Calculated properties

Compound; Space group; System; Functional; Density of states within about 0.4 eV of the Fermi energy [states/eV per atom]
LuPtAl; Pnma, no. 62; Zr_Lu center, 1 in 8; TM; 0.509
Li₂CuAs; P3̄m1, no. 164; neutral V_Li center (site 2 of 2), 32-atom cell; DFT (PBEsol); 0.099